First-principles data

monoclinic Al<sub>2</sub>AsIn<sub>2</sub>P<sub>2</sub>Sb (Pm, monoclinic)
functional: PET-MAD-S 1.6 (machine-learned potential)
energy of mixing from InAlPAs and InAlPSb in the R3m structure: 8.966 meV/atom